Computed values

According to hybrid DFT (HSE06), a W substitutional on Cr in Ru₃Cr (P6̄m2, No. 187) (1 out of 9) (remark: doubtful: the cells may differ in a second way, such as a distortion that only some of them made, so their differences needn't come from the stated change) has a substitution energy of -1.61 eV.
At the hybrid DFT (HSE06) level, AgW₇ (Cmmm, No. 65) (remark: doubtful: it includes the strain energy of another functional's geometry) shows a formation energy of 0.20 eV/atom.
According to DFT-PBEsol, a (001) surface slab of Zr₂Sc₂N₃ (ca. 11 Å thick, in the ordered crystal's own setting) has a work function of 3.46 eV.
According to SCAN+rVV10, TiSc₄As₅(100) surface (I4/m, No. 87) (thickness t = 8.4 Å) (remark: doubtful: it includes the strain energy of another functional's geometry) has a surface energy of 1.20 J/m2.
According to DFT (r2SCAN), a neutral Sn monovacancy (site 3 of 4) in Sn₈Cu₇Au (P3̄m1, No. 164) (48-atom supercell) has a density of states within about 0.4 eV of the Fermi level of 0.326 states/eV per atom.
At the DFT-PBEsol level, a vanadium substitutional on W (site 1 of 2) in Al₂Mo₃W₃ (Pmm2, No. 25) (1 out of 12) shows a density of states within about 0.4 eV of the Fermi level of 0.409 states/eV per atom.
According to DFT-PBEsol, the (100) surface of NbSn2 (I4/mcm) (10.3 Å film) has a density of states within about 0.2 eV of the Fermi level of 0.908 states/eV per atom.
According to DD-RSH-CAM, a P substitutional on Se (site 1 of 7) in SnHf₄S₃Se₇ (P3m1, No. 156) (14.3% P doping) has a calculated gap between filled and empty levels of 0.000 eV.
According to r²SCAN+D3(BJ)-ATM, a B substitutional on C in Ta₂TiC₂ (C2/c, No. 15) (1 out of 12) has a substitution energy of 0.86 eV.
At the DFT (r2SCAN) level, the (111) surface of PuGe3 (Pm-3m) (9.7 Å film) (remark: not the ground state) shows a net magnetic moment of 1.31 μB/atom.
At the PBEsol+D3(BJ) level, a Hg substitutional on Ga in GaAg₂BSe₄ (I4̄, No. 82) (1 out of 4) (remark: doubtful: it includes the strain energy of another functional's geometry) shows a substitution energy of 1.60 eV.
At the hybrid DFT (HSE06) level, AlGa₄P₃Sb₂(010) surface (Cm, No. 8) (thickness t = 6.1 Å) shows a surface energy of 0.71 J/m2.
According to r²SCAN+SOC, a Pt substitutional on Ru in L12 Ru₃Nb (1 out of 24) has a density of states within about 0.4 eV of the Fermi level of 1.005 states/eV per atom.
According to DFT-PBEsol, SnCoRhTi (F4̄3m, No. 216) (remark: not the ground state) has a volume of 14.6 Å³/atom.
At the r²SCAN+SOC level, P substituting for C (site 2 of 8) in Ta5Ti3C8 (R3m) (12.5% P) shows a density of states within about 0.4 eV of the Fermi level of 0.346 states/eV per atom.
According to HSE12, the (010) surface of Si4C3Ge (Pmc21) (11.3 Å film) (remark: doubtful: it includes the strain energy of another functional's geometry) has a surface energy of 1.65 J/m2.